Sc2Ni6Al [P-3m1] by DFT (r2SCAN) -> states at the Fermi level per eV per atom of its element (Sc 3d) 0.30, states at the Fermi level per eV per atom of its element (Ni 3d) 0.52, states at the Fermi level per eV per atom of its element (Al 3p) 0.30
Zr2NiSi2 [C2/m] by DFT (r2SCAN) -> states at the Fermi level per eV per atom of its element (Zr 4d) 1.03, states at the Fermi level per eV per atom of its element (Ni 3d) 0.55, states at the Fermi level per eV per atom of its element (Si 3p) 0.16